Calculated properties

When Ta2MoCN2 in Pm is calculated with DFT (PBE), the density of states within about 0.4 eV of the Fermi level is 0.141 states/eV per atom.